{"formula": "α-cristobalite SiO2(101) surface with 4.9 single silanol groups per nm²", "case": "band of the Si-O stretch of OH bonded to Si (mixed with the bend of OH bonded to Si; motion of the slab's own bonds; 5 modes per cell) at the reacting site before the step O-H* + Ru(EtCp)(dmpd) → O-Ru(dmpd)* + EtCpH (dmpd = 2,4-dimethylpentadienyl), simulation cell of 1.6 nm²", "xc": "rev-vdW-DF2", "mean length of the stretching bonds [Å]": 1.644}